DFT results

Crystal & Space group & Theory & Narrowing of HSE06's band gap by spin-orbit coupling [eV] \\
\hline
Li2HfAs2 & P-3m1 & HSE06 with spin-orbit coupling & 0.00 \\
AuNaTe & P6$_{3}$/mmc, no. 194 & HSE06 with spin-orbit coupling & 0.00 \\
SrP2 & P21/m & HSE06 with spin-orbit coupling & 0.00 \\